Calculations on hexagonal F2 La2 O1 Se1 [#176] with r2SCAN meta-GGA yield a ⟨ħω_LO⟩ of 44 meV. With r2SCAN meta-GGA, we obtain for tetragonal Al1 Bi1 Pt2 Zr2 [#122] a ⟨ħω_LO⟩ of 24 meV.